With LC-ωPBE-D3(BJ)/SMD//B3LYP-D4, we obtain for the aqueous cleavage of the Si-C bond of Si(OH)3-CH2SiH3 (a cluster model of SiC or SiCO) by OH⁻ with N(CH3)4⁺ (with 3 extra water molecules treated explicitly, 1 mol L⁻¹ preassembled etchant, via an associative pathway) (remark: this method missed its lab check; the change with temperature is unreliable) a log10 of the Eyring rate per bond in s⁻¹ (80 °C, 1 mol/L of preassociated etchant) of -4.5. Calculations on the aqueous cleavage of the Si-N bond of Si(NH2)2(OH)-NHSiH3 (a cluster model of silicon nitride) by F⁻ (3 further explicit waters, etchant at 1 mol/L, associative path) with ωB97M-V/C-PCM//B3LYP-D4 (remark: this method missed its lab check; the change with temperature is unreliable; ωB97M-V's Si-N barriers are far below those from measured etch rates) yield a log10 of the Eyring rate per bond in s⁻¹ (80 °C, 1 mol/L of etchant) of -0.1.